Task: estimate the r²SCAN+U result for KAgNi₂F₆ in P4/mmm.
Answer: formation energy -2.3 eV/atom

Q: What does r²SCAN give for K₄CuO₄ in P-42₁c?
A: The formation energy is -1.1 eV/atom.